When Mg15Ti2O14NF4 [No. 10] is calculated with r²SCAN, the photon-energy span of the optically clear window above the lowest-lying plasmon mode is 0.20 eV, the width of the hyperbolic energy window is 0.84 eV, the chroma is 11, the L* is 35, the CIELAB a* is 7 and the CIELAB b* is 8.
When SnGeSe2 [R3m] is calculated with HSE06+D3, the cell volume per atom is 25.0 Å³/atom.